Computed values

[HSE06] MgSnN2 (space group Pna21): lattice thermal conductivity along a at 300 K by the Boltzmann equation in HSE06 = 46.24 W/(m K), lattice thermal conductivity along b at 300 K by the Boltzmann equation in HSE06 = 44.81 W/(m K), lattice thermal conductivity along c at 300 K by the Boltzmann equation in HSE06 = 48.97 W/(m K), free path beyond which half of the heat is carried at 300 K by the Boltzmann equation in HSE06 = 408.9 nm, mean lattice thermal conductivity with one isotope of each element at 300 K by the Boltzmann equation in HSE06 = 51.35 W/(m K), share of the heat-carrying phonons' scattering that is by four-phonon collisions at 300 K by the Boltzmann equation in HSE06 = 2.5 %
[r2SCAN with the coupling to phonons] Ba₃GaGe₃ (space group #44): Sommerfeld coefficient γ in r2SCAN = 10.24 mJ/(mol K²)
[HSE06] ZnAlAsS (space group #160): lattice thermal conductivity along a at 300 K by the Boltzmann equation in HSE06 = 17.93 W/(m K), lattice thermal conductivity along b at 300 K by the Boltzmann equation in HSE06 = 17.93 W/(m K), lattice thermal conductivity along c at 300 K by the Boltzmann equation in HSE06 = 17.84 W/(m K), free path beyond which half of the heat is carried at 300 K by the Boltzmann equation in HSE06 = 187.9 nm, mean lattice thermal conductivity with one isotope of each element at 300 K by the Boltzmann equation in HSE06 = 18.45 W/(m K), share of the heat-carrying phonons' scattering that is by four-phonon collisions at 300 K by the Boltzmann equation in HSE06 = 11.2 %
[r2SCAN+rVV10] SrTa₄O₁₁ (space group #182): density = 7.87 g/cm³, energy above competing phases = -11 meV/atom, cohesive energy = 7.43 eV/atom
[phonons alone in r2SCAN, at 300 K] TiMoAs₂ (space group #11), spin-orbit: if heavy: phonon-limited resistivity at 300 K = 86.11 μΩ cm, mean free path of electrons at 300 K in r2SCAN, with any correction for spin-orbit coupling = 5.0 nm
[r²SCAN] Ba₅Al₉ (space group #166): net magnetic moment = 0.0 μB per atom
[r²SCAN] Y₅Pb₃ (space group #193) (remark: the magnetic order is undecided): net magnetic moment = 0.1 μB per atom
[GGA-PBEsol] Ca3Zn (space group Cmcm): shear modulus = 9 GPa, Young's modulus = 23 GPa
[Meep, on r2SCAN] MnFe₄Ga (space group #2): wire-grid extinction ratio at 248 nm = 22.5 dB, wire-grid transmittance at 248 nm = 45 %
[HSE06+D3] Bi₂TeS₂ (space group #160): formation energy = -0.4 eV per atom
[HSE06] Mg₂Zr₅O₁₂ (space group #2): calculated least direct gap = 5.73 eV
[HSE06] AgIn₃As₂Te₂ (space group #115): calculated least direct gap = 0.38 eV, density = 5.71 g/cm³, energy above competing phases = 12 meV/atom
[r²SCAN] BiIrSe (space group P213): net magnetic moment = 0.0 μB per atom
[r²SCAN] NdRu₂B₂ (110) (space group #70): surface energy = 1.9 J/m²
[r2SCAN+rVV10] ZrTeS (space group #156): net magnetic moment = 0.0 μB per atom
[r2SCAN+rVV10] AgZnInTe3 (space group Cc), temperature: 300: lattice thermal conductivity along c at 300 K by the Boltzmann equation in r2SCAN = 2.06 W/(m K)